## tetragonal MgPtTeO6 (space group #102), T = 300 K
r2SCAN results
κ_lat (a axis): 24 W/(m K)
b-axis lattice thermal conductivity: 24 W/(m K)
c-axis lattice thermal conductivity: 34 W/(m K)

## orthorhombic BaSm2ZnO5 (space group #62), T = 300 K
r2SCAN results
κph: 2.5 W/(m K)
κL (isotopically pure): 2.5 W/(m K)
phonon thermal conductivity κph in grains of size 100 nm: 2.0 W/(m K)
phonon thermal diffusivity Dph: 1.0 mm²/s
volumetric specific heat at constant volume: 2.42 MJ/(m³ K)
anharmonic phonon linewidth as a percentage of phonon frequency (weighted by heat capacity): 3.7

## orthorhombic BaMnO2Se (space group #63), T = 600 K
r2SCAN results
κph: 4.1 W/(m K)
κL (isotopically pure): 4.1 W/(m K)
phonon thermal conductivity κph in grains of size 100 nm: 3.6 W/(m K)
phonon thermal diffusivity Dph: 2.1 mm²/s
volumetric specific heat at constant volume: 1.91 MJ/(m³ K)
anharmonic phonon linewidth as a percentage of phonon frequency (weighted by heat capacity): 3.8

## monoclinic DyP5 (space group #11), T = 300 K
r2SCAN results
κ_lat (a axis): 6.2 W/(m K)
b-axis lattice thermal conductivity: 9.0 W/(m K)
c-axis lattice thermal conductivity: 7.9 W/(m K)

## hexagonal BaPdO3 (space group #185), T = 600 K
r2SCAN results
κ_lat (a axis): 1.3 W/(m K)
b-axis lattice thermal conductivity: 1.3 W/(m K)
c-axis lattice thermal conductivity: 13 W/(m K)

## tetragonal Rb3KS2 (space group #115), T = 300 K
r²SCAN+rVV10 results
κph: 2.0 W/(m K)
κL (isotopically pure): 2.0 W/(m K)
phonon thermal conductivity κph in grains of size 100 nm: 1.4 W/(m K)
phonon thermal diffusivity Dph: 1.8 mm²/s
volumetric specific heat at constant volume: 1.09 MJ/(m³ K)
anharmonic phonon linewidth as a percentage of phonon frequency (weighted by heat capacity): 4.1

## monoclinic Cu2Ga2Te3Se (space group #5), T = 600 K
r²SCAN+rVV10 results
κ_lat (a axis): 4.5 W/(m K)
b-axis lattice thermal conductivity: 4.2 W/(m K)
c-axis lattice thermal conductivity: 4.3 W/(m K)

## rhombohedral TlTmSe2 (space group #166), T = 600 K
r²SCAN+rVV10 results
κ_lat (a axis): 0.82 W/(m K)
b-axis lattice thermal conductivity: 0.82 W/(m K)
c-axis lattice thermal conductivity: 0.61 W/(m K)